compound  symmetry  theory  result
BiSb2  Cm, No. 8  r²SCAN+rVV10  smallest antimony–antimony separation d_min 2.90 angstrom; Bi–Sb nearest-neighbor distance 2.99 angstrom
Ba2Bi  I4/mmm  r²SCAN+rVV10  Ba–Bi nearest-neighbor distance 3.57 angstrom
Ba2MgZn3Sn4  P-4m2, No. 115  r2SCAN  Zn–Sn nearest-neighbor distance 2.68 angstrom; Mg–Sn nearest-neighbor distance 2.86 angstrom; Ba–Zn nearest-neighbor distance 3.63 angstrom
PbSe  P63mc  r²SCAN+rVV10  Pb–Se nearest-neighbor distance 2.98 angstrom
Y4Ir3Ag  R-3m  r2SCAN  Y–Ir nearest-neighbor distance 2.92 angstrom; Y–Ag nearest-neighbor distance 3.02 angstrom
La5Ga2As  I4/mcm, No. 140  r2SCAN  smallest gallium–gallium separation d_min 3.02 angstrom; La–Ga nearest-neighbor distance 3.14 angstrom; La–As nearest-neighbor distance 3.24 angstrom
Zr2SeS3  Pmn21  r²SCAN+rVV10  Zr–S nearest-neighbor distance 2.55 angstrom; Zr–Se nearest-neighbor distance 2.69 angstrom
C15 RbBi2  -  r²SCAN+rVV10  smallest bismuth–bismuth separation d_min 3.38 angstrom; Rb–Bi nearest-neighbor distance 3.96 angstrom
FePd2Au  R3m, No. 160  r2SCAN  Fe–Pd nearest-neighbor distance 2.60 angstrom; smallest gold–gold separation d_min 2.79 angstrom
LiMo3O4(PO4)3  P-1, No. 2  r²SCAN+U  P–O nearest-neighbor distance 1.52 angstrom; Mo–O nearest-neighbor distance 1.67 angstrom; Li–O nearest-neighbor distance 2.14 angstrom
SiH4Te  Amm2  r²SCAN+rVV10  smallest hydrogen–hydrogen separation d_min 0.75 angstrom; Si–H nearest-neighbor distance 1.48 angstrom; Si–Te nearest-neighbor distance 2.51 angstrom
HfZr5P6  C2/m  r2SCAN  Hf–P nearest-neighbor distance 2.62 angstrom; Zr–P nearest-neighbor distance 2.64 angstrom
Ag2BeSiS4  I-4, No. 82  r2SCAN  Be–S nearest-neighbor distance 2.12 angstrom; Si–S nearest-neighbor distance 2.14 angstrom; Ag–S nearest-neighbor distance 2.55 angstrom
Mg2NiPt  Cmmm, No. 65  r2SCAN  Mg–Ni nearest-neighbor distance 2.68 angstrom; Mg–Pt nearest-neighbor distance 2.68 angstrom
Na2Mn(SO4)2·4H2O  P21/c, No. 14  r²SCAN+U  H–O nearest-neighbor distance 0.98 angstrom; S–O nearest-neighbor distance 1.47 angstrom; Mn–O nearest-neighbor distance 2.16 angstrom; Na–O nearest-neighbor distance 2.36 angstrom
PdPt5Cu4  P4/mmm, No. 123  r2SCAN  Pt–Cu nearest-neighbor distance 2.64 angstrom; smallest palladium–palladium separation d_min 2.74 angstrom
RbTiPo2  C2/c, No. 15  r²SCAN+rVV10  Ti–Po nearest-neighbor distance 2.75 angstrom; Rb–Po nearest-neighbor distance 3.82 angstrom
FrHg2F7  Cmmm  r²SCAN+rVV10  Hg–F nearest-neighbor distance 2.03 angstrom; Fr–F nearest-neighbor distance 3.20 angstrom
PaMo2O8  Cm, No. 8  r2SCAN  Mo–O nearest-neighbor distance 1.70 angstrom; Pa–O nearest-neighbor distance 2.05 angstrom
Zr10RhSnSb4  I422, No. 97  r2SCAN  Rh–Sn nearest-neighbor distance 2.79 angstrom; smallest zirconium–zirconium separation d_min 2.79 angstrom; Zr–Rh nearest-neighbor distance 2.91 angstrom; Zr–Sb nearest-neighbor distance 2.93 angstrom
RbSrAcCl6  P-31c  r²SCAN+rVV10  Ac–Cl nearest-neighbor distance 2.89 angstrom; Sr–Cl nearest-neighbor distance 2.89 angstrom; Rb–Cl nearest-neighbor distance 3.26 angstrom
Fe5NiSi2  P-4m2  r2SCAN  smallest iron–iron separation d_min 2.41 angstrom; Fe–Si nearest-neighbor distance 2.42 angstrom; Ni–Si nearest-neighbor distance 2.42 angstrom
Sr10CuFe4O20  I4/m  r²SCAN+U  Fe–O nearest-neighbor distance 1.85 angstrom; Cu–O nearest-neighbor distance 2.00 angstrom; Sr–O nearest-neighbor distance 2.42 angstrom
Eu6AsO12  R-3, No. 148  r2SCAN  As–O nearest-neighbor distance 1.88 angstrom; Eu–O nearest-neighbor distance 2.20 angstrom